[r2SCAN] Y2Pd3Ge5 [Ibam]: Y 4d orbital occupancy per atom = 2.1, centroid of the occupied Y 4d PDOS (EF = 0) = -2.85 eV, Pd 4d orbital occupancy per atom = 9.2, centroid of the occupied Pd 4d PDOS (EF = 0) = -4.24 eV, Ge 4s orbital occupancy per atom = 1.4, centroid of the occupied Ge 4s PDOS (EF = 0) = -9.15 eV
[r2SCAN] CaAlPaO5 [C2/c]: Al 3p orbital occupancy per atom = 0.7, aluminum 3p band centre (filled states only, valence band top at zero) = -2.78 eV, Pa 6d orbital occupancy per atom = 1.6, protactinium 6d band centre (filled states only, valence band top at zero) = -2.87 eV, Pa 5f orbital occupancy per atom = 1.5, protactinium 5f band centre (filled states only, valence band top at zero) = -1.54 eV
[r2SCAN] Ca2PdAu3 [Pmm2]: Pd 4d orbital occupancy per atom = 9.6, centroid of the occupied Pd 4d PDOS (EF = 0) = -2.33 eV, Au 5d orbital occupancy per atom = 9.8, centroid of the occupied Au 5d PDOS (EF = 0) = -4.45 eV
[r2SCAN] CsCl-type PdZn: Pd 4d orbital occupancy per atom = 9.6, centroid of the occupied Pd 4d PDOS (EF = 0) = -3.40 eV, Zn 3d orbital occupancy per atom = 10, centroid of the occupied Zn 3d PDOS (EF = 0) = -7.55 eV
[r2SCAN] CaPd2Ge2 [I4/mmm]: Pd 4d orbital occupancy per atom = 9.3, centroid of the occupied Pd 4d PDOS (EF = 0) = -3.58 eV, Ge 4s orbital occupancy per atom = 1.5, centroid of the occupied Ge 4s PDOS (EF = 0) = -9.01 eV, Ge 4p orbital occupancy per atom = 3.1, centroid of the occupied Ge 4p PDOS (EF = 0) = -3.33 eV
[r2SCAN] CoInAs [Pmn2_1]: Co 3d orbital occupancy per atom = 8.0, centroid of the occupied Co 3d PDOS (EF = 0) = -2.02 eV, In 5s orbital occupancy per atom = 1.3, centroid of the occupied In 5s PDOS (EF = 0) = -5.15 eV, In 5p orbital occupancy per atom = 1.8, As 4s orbital occupancy per atom = 1.7
[r2SCAN+rVV10] cinnabar HgTe: Hg 5d orbital occupancy per atom = 9.9, mercury 5d band centre (filled states only, valence band top at zero) = -7.08 eV, Te 5s orbital occupancy per atom = 1.9, tellurium 5s band centre (filled states only, valence band top at zero) = -11.26 eV, Te 5p orbital occupancy per atom = 4.8, tellurium 5p band centre (filled states only, valence band top at zero) = -2.50 eV
[r2SCAN] Fe2Rh3Si [Cmmm]: Fe 3d orbital occupancy per atom = 6.4, centroid of the occupied Fe 3d PDOS (EF = 0) = -3.79 eV, Rh 4d orbital occupancy per atom = 8.4, centroid of the occupied Rh 4d PDOS (EF = 0) = -3.33 eV, Si 3p orbital occupancy per atom = 2.8, centroid of the occupied Si 3p PDOS (EF = 0) = -5.21 eV